Computed values

NiSi2 (Fm-3m), -1.5% biaxial strain in the (110) plane
functional: hybrid DFT (HSE06)
density of electronic states g(E) within roughly 0.2 eV on either side of the Fermi level: 0.234 states/eV per atom
average electron speed at the Fermi level: 7.358 10⁵ m/s
strain energy: 3.395 meV atom⁻¹
avg. in-plane stress (+ = tension): -3.279 GPa

IrPt2Al2 (P-3m1)
functional: vdW-DF3-opt1
density of electronic states g(E) within roughly 0.2 eV on either side of the Fermi level: 0.246 states/eV per atom

Al5Ti (C2/m)
functional: mBEEF
density of electronic states g(E) within roughly 0.2 eV on either side of the Fermi level: 0.616 states/eV per atom

Ti2WZr (Fm-3m)
functional: hybrid DFT (HSE06)
density of electronic states g(E) within roughly 0.2 eV on either side of the Fermi level: 1.373 states/eV per atom
average electron speed at the Fermi level: 3.998 10⁵ m/s

Lu3Zr (Pm-3m)
functional: DFT (LDA)
density of electronic states g(E) within roughly 0.2 eV on either side of the Fermi level: 1.152 states/eV per atom
G_VRH: 35.83 GPa
Hill-averaged Young's modulus: 90.87 GPa
elastic modulus C11: 97.19 GPa
elastic modulus C12: 49.29 GPa
elastic modulus C44: 46.95 GPa

Al4CuIr (R-3m)
functional: MS0
density of electronic states g(E) within roughly 0.2 eV on either side of the Fermi level: 0.324 states/eV per atom

Pt2ScZn (I4/mmm), -2.25% strain along [100], no Poisson relaxation
functional: optB86b-vdW
density of electronic states g(E) within roughly 0.2 eV on either side of the Fermi level: 0.293 states/eV per atom
average electron speed at the Fermi level: 7.334 10⁵ m/s

ScRuNiIn (F-43m)
functional: DFT (r2SCAN)
density of electronic states g(E) within roughly 0.2 eV on either side of the Fermi level: 0.320 states/eV per atom
average electron speed at the Fermi level: 3.827 10⁵ m/s
direction-averaged Drude plasma frequency: 3.005 eV
ρ_0λ averaged over transport directions: 25.20 10⁻¹⁶ Ω m²

HfNbNi (Ima2)
functional: WC
density of electronic states g(E) within roughly 0.2 eV on either side of the Fermi level: 1.023 states/eV per atom

PtWZr6 (I4/mmm), uniaxially strained by -0.8% along [110]
functional: r2SCAN+SOC
density of electronic states g(E) within roughly 0.2 eV on either side of the Fermi level: 1.031 states/eV per atom
strain energy: 0.603 meV atom⁻¹
stress along the uniaxial loading direction (positive for tension): -1.131 GPa

SrAuSi (P-6m2)
functional: hybrid DFT (HSE06)
density of electronic states g(E) within roughly 0.2 eV on either side of the Fermi level: 0.447 states/eV per atom
average electron speed at the Fermi level: 6.641 10⁵ m/s
G_VRH: 30.57 GPa
Hill-averaged Young's modulus: 79.24 GPa
elastic modulus C11: 128.4 GPa
elastic modulus C12: 58.96 GPa

AgAuInPd (I-4m2)
functional: DFT-PBEsol
density of electronic states g(E) within roughly 0.2 eV on either side of the Fermi level: 0.382 states/eV per atom
average electron speed at the Fermi level: 9.016 10⁵ m/s

Al2In2N3P (P3m1)
functional: SCAN
density of electronic states g(E) within roughly 0.2 eV on either side of the Fermi level: 0.052 states/eV per atom

NiRu3Sc2 (R-3m)
functional: DFT (r2SCAN)
density of electronic states g(E) within roughly 0.2 eV on either side of the Fermi level: 0.613 states/eV per atom
direction-averaged Drude plasma frequency: 3.500 eV
ω_p (basal plane): 4.124 eV
c-axis Drude plasma frequency: 1.655 eV
ρ_0λ averaged over transport directions: 17.53 10⁻¹⁶ Ω m²
basal-plane ρλ: 12.73 10⁻¹⁶ Ω m²

TaPd (P4/nmm), +1.5% biaxial strain in the (001) plane
functional: DFT (r2SCAN)
density of electronic states g(E) within roughly 0.2 eV on either side of the Fermi level: 0.507 states/eV per atom
average electron speed at the Fermi level: 4.714 10⁵ m/s
strain energy: 6.970 meV atom⁻¹
avg. in-plane stress (+ = tension): 4.557 GPa

H2PdZr2 (I4/mmm)
functional: hybrid DFT (HSE06)
density of electronic states g(E) within roughly 0.2 eV on either side of the Fermi level: 0.670 states/eV per atom

A15 PtV3 (Pm-3n), +1.6% equibiaxial strain in (001)
functional: DFT (r2SCAN)
density of electronic states g(E) within roughly 0.2 eV on either side of the Fermi level: 1.386 states/eV per atom
strain energy: 10.06 meV atom⁻¹
avg. in-plane stress (+ = tension): 7.199 GPa

SrAu3 (R-3m)
functional: BEEF-vdW
density of electronic states g(E) within roughly 0.2 eV on either side of the Fermi level: 0.294 states/eV per atom
average electron speed at the Fermi level: 7.860 10⁵ m/s

Al2N (R-3m)
functional: vdW-DF-cx
density of electronic states g(E) within roughly 0.2 eV on either side of the Fermi level: 0.175 states/eV per atom

Hf2Zr2CN3 (Cmmm)
functional: DFT (LDA)
density of electronic states g(E) within roughly 0.2 eV on either side of the Fermi level: 0.262 states/eV per atom

NiTa2Ti (P4mm)
functional: mBEEF
density of electronic states g(E) within roughly 0.2 eV on either side of the Fermi level: 0.865 states/eV per atom
average electron speed at the Fermi level: 2.119 10⁵ m/s

NSSc2 (P6_3/mmc)
functional: DFT-PBEsol
density of electronic states g(E) within roughly 0.2 eV on either side of the Fermi level: 0.390 states/eV per atom
G_VRH: 111.0 GPa
Hill-averaged Young's modulus: 267.7 GPa
elastic modulus C11: 284.0 GPa
elastic modulus C12: 78.97 GPa
elastic modulus C13: 83.67 GPa

1T-MoTe2, at the lattice parameters of VTe2
functional: r2SCAN+rVV10
density of electronic states g(E) within roughly 0.2 eV on either side of the Fermi level: 0.514 states/eV per atom
average electron speed at the Fermi level: 2.407 10⁵ m/s

CoFe2NiPd2 (P4mm)
functional: r2SCAN+rVV10
density of electronic states g(E) within roughly 0.2 eV on either side of the Fermi level: 0.832 states/eV per atom
spin polarization around the Fermi energy: -67.59 %
highest spin magnetic moment among all atomic sites: 3.193 μB

NiAs-type CuSn, [0001]–[11-20] shear strain: +4.5%
functional: DFT-PBEsol
density of electronic states g(E) within roughly 0.2 eV on either side of the Fermi level: 0.334 states/eV per atom
average electron speed at the Fermi level: 11.33 10⁵ m/s
strain energy: 6.262 meV atom⁻¹
σ_shear: 2.467 GPa

Al3AuCuNiY3 (P-6)
functional: MS0
density of electronic states g(E) within roughly 0.2 eV on either side of the Fermi level: 0.679 states/eV per atom

Cu3In4Ti (P4/mmm)
functional: rVV10
density of electronic states g(E) within roughly 0.2 eV on either side of the Fermi level: 0.532 states/eV per atom

Hf3TaC2N2 (Cmmm)
functional: LAK
density of electronic states g(E) within roughly 0.2 eV on either side of the Fermi level: 0.261 states/eV per atom

Pd3MgCu2 (P-3m1), on the lattice of Pd3AgCu2
functional: DFT (r2SCAN)
density of electronic states g(E) within roughly 0.2 eV on either side of the Fermi level: 0.399 states/eV per atom
direction-averaged Drude plasma frequency: 6.551 eV
ω_p (basal plane): 6.799 eV
c-axis Drude plasma frequency: 6.023 eV
ρ_0λ averaged over transport directions: 9.297 10⁻¹⁶ Ω m²
basal-plane ρλ: 8.136 10⁻¹⁶ Ω m²

CuLaSr2 (P4mm)
functional: PBEsol+SOC
density of electronic states g(E) within roughly 0.2 eV on either side of the Fermi level: 1.310 states/eV per atom

FeNbTa (Imma)
functional: LAK
density of electronic states g(E) within roughly 0.2 eV on either side of the Fermi level: 0.834 states/eV per atom

AuIn2Ni3 (P6/mmm)
functional: HISS
density of electronic states g(E) within roughly 0.2 eV on either side of the Fermi level: 0.430 states/eV per atom